Simulation summary

formula	space group	system	theory	result
Au4InGa3O8	P63/mmc	temperature: 300, grain: 50	DFT (r2SCAN)	phonon thermal conductivity along the c axis at 300 K from r2SCAN Boltzmann transport calculations 15.27 W m-1 K-1; fraction of bulk lattice thermal conductivity retained at a grain size of 50 nm at 300 K (r2SCAN) 43 %
Ba3TeO6	I41/a	temperature: 300	r2SCAN+rVV10	phonon thermal conductivity along the c axis at 300 K from r2SCAN Boltzmann transport calculations 0.82 W m-1 K-1